First-principles data

We ran r2SCAN-D4//PBE0-D3(BJ) on the gas-phase reaction Mo(EtCp)(CO)2(NO) + H2 → MoH(CO)2(NO) + EtCpH (remark: not checked against measurements; the saddle lies below the separated products; oxidative addition wasn't searched) and found that its activation enthalpy at 298 K (one step, from separated reactants) is 225.0 kJ/mol.

We ran PBE0-D3(BJ)//ωB97X-D3(BJ) on the gas-phase protolysis SiF4 + N2H4 → SiF3NHNH2 + HF (remark: the same calculation in ωB97M-V missed its lab check on activation energies) and found that its activation enthalpy at 298 K (from separated reactants, singlet path) is 91.1 kJ/mol.

We ran r2SCAN-D4//PBE0-D3(BJ) on the gas-phase reaction Sn(OiPr)4 → Sn(OH)(OiPr)3 + propene (remark: not checked against measurements) and found that its activation enthalpy at 298 K (one step) is 223.5 kJ/mol.

We ran PW6B95-D3(BJ)//ωB97X-D3(BJ) on the gas-phase reaction Ru(C2H5)Cp(CO)2 + Si(OH)(OSiH3)3 → RuCp(OH)(CO)2 + Si(OSiH3)3(CH2CH3) (second reactant: a molecular model of a lone silanol; surface modeled: silica) (remark: not checked against measurements) and found that its activation enthalpy at 298 K (from separated reactants, singlet path) is 212.9 kJ/mol.

We ran ωB97M-V//PBE0-D3(BJ) on the gas-phase reaction AlMe2(NEt2) → AlHMe2 + EtN=CHMe (remark: not checked against measurements; the saddle lies below the separated products) and found that its activation enthalpy at 298 K (one step) is 141.0 kJ/mol, its Gibbs energy of activation at 298 K and 1 bar (one step) is 145 kJ/mol, its Gibbs energy of activation at 500 K and 1 bar (one step) is 145 kJ/mol and its Gibbs energy of activation at 700 K and 1 bar (one step) is 145 kJ/mol.

When the ligand-exchange pathway from MoF$_{6}$ + BH$_{3}$ to MoHF$_{5}$ + BH$_{2}$F in the gas phase is calculated with CCSD(T)//ωB97X-D3(BJ) (remark: not checked against measurements; its basis overbinds saddles with such heavy atoms, so the barrier is probably too low), the activation enthalpy at 298 K (from separated reactants, singlet path) is 25.0 kJ/mol.

When the gas-phase insertion SiCl(CH3)3 + SiCl2 → CH3Si(CH3)2SiCl3 is calculated with ωB97M-V//ωB97X-D3(BJ) (remark: this method missed its lab check on activation energies), the activation enthalpy at 298 K (from separated reactants, singlet path) is 53.1 kJ/mol.

When the gas-phase reaction Ag(NEtMe) → Ag(NHMe) + C2H4 is calculated with CCSD(T)//PBE0-D3(BJ) (remark: not checked against measurements), the activation enthalpy at 298 K (one step) is 203.2 kJ/mol.

When the gas-phase reaction ZrCl3(OtBu) → ZrCl3(OH) + Me2C=CH2 is calculated with ωB97M(2)//PBE0-D3(BJ) (remark: not checked against measurements), the activation enthalpy at 298 K (one step) is 192.8 kJ/mol.

When the gas-phase reaction InH2(OiPr) → InH + iPrOH is calculated with PBE0-D3(BJ) (remark: not checked against measurements), the activation enthalpy at 298 K (one step) is 170.0 kJ/mol and the activation entropy at 298 K and 1 bar (one step) is 3 J/(mol K).

When the gas-phase reaction ZrCl4 + NH3 → ZrCl3(NH2) + HCl is calculated with CCSD(T)//PBE0-D3(BJ) (remark: not checked against measurements; the saddle lies below the separated products; the barrier from the reactants' complex may be much higher), the activation enthalpy at 298 K (one step, from separated reactants) is 73.0 kJ/mol.

We ran r2SCAN-D4//ωB97X-D3(BJ) on the gas-phase protolysis Ir(EtCp)(cod) + HCl → Ir(cod)Cl + EtCpH (EtCpH: 1-ethylcyclopentadiene, cod: 1,5-cyclooctadiene) (remark: the same calculation in ωB97M-V missed its lab check on activation energies; the saddle lies below the separated products) and found that its activation enthalpy at 298 K (from separated reactants, singlet path) is 72.2 kJ/mol.